First-principles data

1. SnSiO4 (Cmmm), (010) surface, 12.9 Å film: DFT (LDA) ionization energy 7.8 eV